Simulation summary

Calculations on HfAuAl (space group P63/mmc) with r2SCAN+rVV10 yield a density of states within about 0.2 eV of the Fermi level of 0.619 states/eV per atom.